Computed values

compound, theory, Schottky barrier to the conduction band [eV]
SnO2(110) with an Ir(001) overlayer, r2SCAN+rVV10 with HSE06 band edges, 0.0392